CH$_{3}$CH$_{2}$I adsorbed on the (111) face of iridium with an existing adlayer of 1.9 EtCp/nm², cell cross-section 1.61 nm^2 by rev-vdW-DF2 -> net QTAIM charge on the adsorbate 0.18 e, ΔΦ$_{ads}$ -0.20 eV, maximum harmonic vibrational wavenumber of the adsorbate 3027 cm^-1
SiH2Cl2 adsorbed on Ru/Si-terminated CsCl-type RuSi(110) precovered with 16.5 Ru per nm², 0.97 nm² cell by rev-vdW-DF2 (remark: the program warned about an electronic state; an adsorbed state may be short-lived; it may split as it lands) -> net QTAIM charge on the adsorbate 0.04 e, ΔΦ$_{ads}$ -1.12 eV, maximum harmonic vibrational wavenumber of the adsorbate 2198 cm^-1